Simulation summary

* amorphous GaZnO_x (Ga/Zn = 5/1), Ga atom (bonded to 4 O; 3.97 Å from the defect) at an O vacancy (charge +2; the missing O was bonded to 2 Ga and 1 Zn; nearest metals Zn at 2.1 Å, Ga at 2.4 Å, Ga at 2.6 Å, Ga at 2.9 Å and Ga at 3.2 Å): r²SCAN (remark: such values missed their lab check; a learned potential made the glass) ⁷¹Ga quadrupolar coupling constant C_Q -21.4 MHz, EFG tensor asymmetry 0.46